First-principles data

- indium gallium zinc oxide (R3m), vanadium at the In position, ordered model, q = +1, S = 1/2: r2SCAN V self-force constant along the softest principal axis 13.5 eV/Å², middle eigenvalue of the on-site force-constant matrix of V 17.5 eV/Å², largest eigenvalue of the on-site force-constant matrix of V 19.2 eV/Å²